trigonal Sb2Te (0001)/orthorhombic PdP2O6 (210) stack / r2SCAN+rVV10 (remark: this method failed a lab check: work of separation) / work of separation per unit area 0.83 J m-2
interface between Re2P and ZnO (000-1) / r2SCAN with HSE06 band edges (remark: this method failed its lab check) / electron injection barrier -0.08 eV / hole injection barrier 2.58 eV
Ag (111) on top of MgF2 (100) / r2SCAN+rVV10 with HSE06 band edges / electron injection barrier 2.51 eV
interface between ErSi and AlGaN2 (10-10) / DFT (r2SCAN) / γ_int 0.56 J m-2
C15 YPt2 (110)/pyrochlore Gd2Sn2O7 (110) stack / r2SCAN+rVV10 / shortest distance across the interface 2.13 Å / interface dipole -0.31 eV
hexagonal Hf (0001)/cubic Li2Te (111) stack / r2SCAN+rVV10 (remark: this method failed a lab check: work of separation) / work of separation per unit area 0.89 J m-2
hexagonal PtSn (10-10)/cubic Ba3SnO (100) stack / r2SCAN+rVV10 / work of separation per unit area 1.62 J m-2 / shortest distance across the interface 2.80 Å / contact potential 1.51 eV
largely disordered Zn3Hf in contact with a-HfO2, with 2 O/nm² at the interface / DFT (r2SCAN) (remark: a learned potential made the glass) / Φm of the separated electrode 4.485 eV / W_sep (unrelaxed) 3.063 J m-2
P-4m2 InGaP2(112) [zincblende (110)] on P-4m2 AlInP2(112) [zincblende (110)], fit 2 / r2SCAN+rVV10 with dielectric-dependent hybrid r2SCAN band edges (remark: not checked against measurements) / valence band step from the substrate to the film 0.32 eV / conduction band step from the substrate to the film -0.16 eV
Ir (111) on top of MgSiN2 (010) / r2SCAN+rVV10 with HSE06 band edges / electron injection barrier 3.16 eV
Si0.8125Ge0.0625Sn0.125–Ge0.96875Sn0.03125 heterointerface, coherently strained to (001)-oriented Si0.25Ge0.75 / HSE06 with spin–orbit coupling / conduction band step from the first layer to the second layer 0.335 eV / valence band step from the second layer to the first layer -0.523 eV / computed Eg(first layer) 0.779 eV / computed Eg(second layer) 0.591 eV
P63/mmc Nb4AlC3(0001) on Fm-3m RbF(100) / r2SCAN+rVV10 / shortest distance across the interface 1.77 Å / interface dipole 3.66 eV
crystalline AlW in contact with a-Al2O3, with 2 O/nm² at the interface / DFT (r2SCAN) (remark: a learned potential made the glass) / Φm of the separated electrode 4.652 eV / W_sep (unrelaxed) 2.124 J m-2
a-Al0.9Sr0.1O1.45/Si insulator-semiconductor interface / dielectric-dependent PBE0 (remark: a learned potential made the glass; this method failed its lab check) / computed energy gap of the insulator 7.158 eV
V3Si on Si(110), with segregated B / r2SCAN with HSE06 band edges (remark: this method failed its lab check) / electron injection barrier 0.41 eV / hole injection barrier 0.71 eV
cubic AlAs (110) on top of tetragonal CuInSe2 (110), fit 2 / r2SCAN+rVV10 (remark: this method missed its lab check) / valence band step from the substrate to the film -0.66 eV / conduction band step from the substrate to the film 0.99 eV